Calculated properties

BaSrN₂Cl in P1̄ | HSE06 | ΔE_mix vs. C2/c Sr₂N₂Cl and C2/c Ba₂N₂Cl 11.40 meV per atom